Simulation summary

* K2SnWF12 (#65): DFT-LDA enthalpy of formation -2.89 eV atom⁻¹
* ordered PtPdGe0.5Si1.5 (#6), under 20 GPa pressure: r2SCAN meta-GGA V/N 13.9 Å³ per atom